Computed values

a vacant oxygen site near the boundary between amorphous SiO2 and the (010) face of β-phase Ga2O3 (3.7 Å into the β-Ga2O3 layer from interface 1, site with 3 gallium neighbours) was studied in DFT (r2SCAN) (remark: one site in one model; shallow levels aren't counted), where its equilibrium charge state for EF at EV of β-Ga2O3 equals 2 e and its favored defect charge state with the Fermi level at EC of β-Ga2O3 equals 0.00 e.